Q: What does r²SCAN give for CdBiO2Cl [No. 11]?
A: The mean bond length between the Bi site and its 4 nearest neighbours is 2.210 Å.

Q: What does GGA-PBEsol give for ordered In0.25Al0.75P0.75Sb0.25 [No. 160]?
A: The hole eff. mass (directional harmonic avg.) is 0.261 m0, the polycrystalline shear modulus in the Voigt-Reuss-Hill approximation is 36.62 GPa, the Young's modulus E in the Hill approximation is 93.66 GPa, the elastic stiffness constant C11 is 125.7 GPa and the elastic stiffness constant C12 is 45.34 GPa.

Task: estimate the AM05 result for Au2SiSe3 [No. 9].
Answer: hole eff. mass (directional harmonic avg.) 0.672 m0

Q: What does TASK give for Na2LiInBrCl5 [P1]?
A: The electron effective mass m* is 2.17 m0.

Q: What does MACE-MPA-0 (machine-learned potential) give for EuVNiAs2 [No. 119] (remark: doubtful: it relaxed to a cell whose proportions differ from the given one's by over 8%)?
A: The elastic stiffness constant C44 is 18.30 GPa, the Hill-averaged Poisson ratio is 0.352, the polycrystalline longitudinal sound velocity is 3.599 km/s, the transverse wave speed c_T in a polycrystalline solid is 1.720 km/s and the Debye characteristic temperature from elastic data is 216.2 K.

Task: estimate the MACE-MPA-0 (machine-learned potential) result for La4Cu2O [No. 139].
Answer: polycrystalline shear modulus in the Voigt-Reuss-Hill approximation 22.63 GPa, Young's modulus E in the Hill approximation 59.77 GPa, elastic stiffness constant C11 91.66 GPa, elastic stiffness constant C12 38.99 GPa, elastic stiffness constant C13 41.14 GPa and elastic stiffness constant C33 75.21 GPa

Task: estimate the r²SCAN result for moganite (silicon(IV) oxide) [No. 15] (+0.5% biaxial strain in the (010) plane).
Answer: lowest optical-branch frequency at the BZ center (negative for an imaginary mode) 61.27 1/cm, mean high-frequency relative permittivity 2.362 and n_∞ (orientational average) 1.537
In experiments on unstrained SiO2 (amorphous), the refractive index is 1.45 (infrared). In experiments on unstrained SiO2 (α-quartz, P3121), the electronic permittivity is 2.4.

Task: estimate the LDA result for ordered Sn0.5Ge0.5S0.25Te0.75 [No. 6].
Answer: polycrystalline shear modulus in the Voigt-Reuss-Hill approximation 17.10 GPa, Young's modulus E in the Hill approximation 43.68 GPa, highest Γ-point phonon frequency of the simulation cell 251.2 1/cm and Hill-averaged Poisson ratio 0.278

Task: estimate the MEAM (force field) result for MoPd4 [R-3m] (+0.75% biaxial strain in the (0001) plane) (remark: without LO-TO splitting).
Answer: ω_max(Γ) 262 1/cm

Q: What does rVV10 give for ordered Sr0.5Ca0.5ScAsO [No. 6]?
A: The volume per atom is 22.1 Å3/atom.

Task: estimate the PET-OMat-S (machine-learned potential) result for WRuCoNi [Pmmm] (+3% biaxial strain in the (001) plane).
Answer: lowest optical-branch frequency at the BZ center (negative for an imaginary mode) 83.20 1/cm

Q: What does HSE06 give for Hf2GeN [No. 194] (+2.4% biaxial strain in the (0001) plane, other dimensions held) (remark: without LO-TO splitting)?
A: The ω_max(Γ) is 500 1/cm.

Task: estimate the GGA-PBEsol result for Na3BiS4 [No. 217].
Answer: Δn (n_e − n_o) 0.000

Task: estimate the r²SCAN result for ordered AlAs0.2Sb0.8 [No. 160] (+1% uniaxial strain along [1-100]).
Answer: lowest optical-branch frequency at the BZ center (negative for an imaginary mode) 40.71 1/cm

Task: estimate the HSE06 result for SrAg5 [No. 191].
Answer: average DOS within approximately ±0.2 eV of the Fermi level 0.382 states/eV per atom

Task: estimate the HSE06 result for TiPt4Al [No. 65] (on the lattice of TiCu4Al).
Answer: lowest optical-branch frequency at the BZ center (negative for an imaginary mode) -95.57 1/cm